First-principles data

pristine (100) surface of TiN, reaction MoCl5 → MoCl4* + Cl* at a full inhibitor layer of benzoic acid (bound by PhCOOH → C7H5O2* + ½ H2; 5.6 per nm²), less one molecule per cell,, 1.78 nm² surface unit cell by optB88-vdW//r2SCAN+rVV10 (remark: not checked against measurements) -> reaction energy to the adsorbed products, relative to the separated reactants -1.53 eV
clean (110) facet of W, reaction MoOCl4 → MoOCl3* + Cl* at a full inhibitor layer of butanethiol (bound by BuSH → C4H9S* + ½ H2; 6.1 per nm²), 1.48 nm² slab cell, gas phase at 10 Pa by transition-state theory on r2SCAN+rVV10 (remark: not checked against measurements; each molecule is taken to wait as the bound ion; from a constrained structure, not a true saddle; the inhibitors move aside, over an unknown barrier; the top may be a constrained point on the way into the layer; with estimated vibrations) -> common logarithm of the rate coefficient for the reverse process (per second) at 400 °C -0.4
amorphous HfO2 surface with an OH density of 6.7 nm⁻², reaction O-H* + Si2H6 → O-SiH3* + SiH4, 1.19 nm² surface unit cell by optB88-vdW//r2SCAN+rVV10 (remark: r2SCAN+rVV10 missed its lab check on barriers; one patch of a glass that a learned potential made) -> ΔE‡ (from the adsorbed state) 1.06 eV, transition-state level, with the zero of energy at the separated reactants 0.38 eV
clean (111) facet of Cu, reaction Ru(chd)(CO)3 → RuC8H7O2* + H* + CO* (in which further bonds part too; Ru(chd)(CO)3 = tricarbonyl(1,3-cyclohexadiene)ruthenium), 0.88 nm² slab cell, gas phase at 10 Pa by transition-state theory on r2SCAN+rVV10 (remark: this method missed its lab check on sticking probabilities; a lower, reacted state exists; assumes that the H is carried off; other bonds change too) -> log10 of net reaction events per site per second at 150 °C, disregarding competing reactions 0.2, log10 of net reaction events per site per second at 250 °C, disregarding competing reactions -0.2, log10 of net reaction events per site per second at 350 °C, disregarding competing reactions -0.4, log10 of net reaction events per site per second at 450 °C, disregarding competing reactions -0.5
clean (0001) facet of Ru, bis(hexafluoroacetylacetonato)copper adsorbed, 1.57 nm² surface unit cell by RPBE//r2SCAN+rVV10 (remark: not checked against measurements; crowded by its periodic images; the adsorbed molecule has a nearly broken bond) -> non-dissociative adsorption energy (negative if bound) -0.02 eV
amorphous SiO2 surface with an OH density of 4.1 nm⁻², bis(cyclopentadienyl)nickel adsorbed, 1.45 nm² surface unit cell by ωB97M-V//r2SCAN+rVV10 (remark: not checked against measurements; one patch of a glass that a learned potential made; the slab has a lower form) -> non-dissociative adsorption energy (negative if bound) -0.88 eV